First-principles data

formula & space group & measured & method & elastic constant C33 [GPa] & elastic constant C44 [GPa] & elastic constant C66 [GPa] \\
\hline
NdPO4 & P21/c & - & B3LYP & 170 & 55.6 & 52.2 \\
LaRu4P12 & Im-3 & - & RPBE & 279 & 101 & 101 \\
NH₄Cl phase III & - & - & vdW-DF3-opt2 & 48.6 & 15.8 & 15.8 \\
cubic Be₂C & Fm3̄m, #225 & - & r²SCAN+D3 & 621 & 223 & 223 \\
KI & Fm-3m & C44 3.7 GPa (295 K) & revTPSS & 24.3 & 3.6 & 3.6 \\
zircon-type DyVO₄ & - & C66 15 GPa (tetragonal I4_1/amd, 298 K, Brillouin scattering) & AM05 & 318 & 46.0 & 18.8 \\
spinel CdCr2Se4 & Fd-3m & - & HSEsol & 106 & 39.7 & 39.7 \\
rock-salt RbI & Fm3̄m, #225 & C44 2.9 GPa (rocksalt, low-temperature limit) & GGA-PBEsol & 27.4 & 2.8 & 2.8 \\
hexagonal CrH & P63/mmc & - & OFR2 & 497 & 199 & 135 \\
orthorhombic NiSi & Pnma, #62 & - & OFR2 & 253 & 116 & 137 \\
BaB6 & Pm-3m & - & BLYP & 357 & 102 & 102 \\
huanzalaite (MgWO₄) & - & - & MS2 & 295 & 77.0 & 46.2 \\